Calculated properties

formula; symmetry; method; remark; orientationally averaged effective hole mass (harmonic average) [m0]
CsAcOSe; R3m; PBEsol; doubtful; 0.995